DFT results

* magnesite (MgCO<sub>3</sub>) (R-3c), chlorine substitutional on oxygen (Cl<sub>O</sub>): HSE06 transition level above valence band (+1/0) 4.67 eV, transition level below conduction band (+1/0) 2.50 eV, transition level above valence band (0/-1) 5.56 eV, transition level below conduction band (0/-1) 1.61 eV
* Cu6MgO8 (Fm-3m), (110) surface, ending in half a plane of O over half a plane of Cu, half a plane of O and Cu2MgO4: r2SCAN moment within spheres of topmost atoms (Cu) 0.50 μB
* strontium gallium aluminum sulfide (SrGaAlS<sub>4</sub>) (P4/nbm), hydrogen interstitial (H<sub>i</sub>), in the growth that favours it most: r²SCAN with HSE06 band edges formation energy with Fermi level in mid gap 1.65 eV
* Pd<sub>2</sub>PbBi intermetallic (Cm), (001) surface plane, terminated by Pb over Pd and, on the other side, terminated by Bi over Pd: r2SCAN mean surface energy 0.52 J/m², mean tensile surface stress averaged over directions 1.4 N/m